First-principles data

HSE06 run on Ca26CrF54 (Immm) finished: computed band gap = 4.3 eV
r2SCAN run on Pd4Cu (#139) finished: volume = 14 Å³ per atom
r2SCAN+rVV10 run on AgCd2GaSe4 (#8), neutral Se vacancy defect, Se-rich finished: formation energy = 1.5 eV
r2SCAN run on Ni5Al6 (#71), (123) face, ISPIN = 1 finished: work function = 4.8 eV
r2SCAN run on SrAg26F27 (#225), (111) face finished: surface energy = 0.5 J/m²
r2SCAN run on V4Cr5 (#139) finished: shear modulus = 65 GPa, Young's modulus = 167 GPa
the study of a defect (r2SCAN+rVV10, along one configuration coordinate) run on MgHgTe2 (R3m), Sb on Te's site finished: room-temperature width of the acceptor's emission band = 0.18 eV
r2SCAN run on TaPd6Ag (P4/mmm) finished: shear modulus = 68 GPa, Young's modulus = 182 GPa